DFT results

When Rb4Mn3CuF12 [Amm2] is calculated with r²SCAN, the net magnetic moment is 0.20 μB per atom.